Calculated properties

Compound, Symmetry, Method, Computed band gap [eV]
Ag4SiGeS6, Cm, evGW0@r2SCAN, 2.17